formula & space group & functional & mean interatomic distance between zirconium and its 10 nearest neighbouring atoms [Å] \\
\hline
Zr2TiPd2Ni2As4 & Pm & DFT (r2SCAN) & 2.834 \\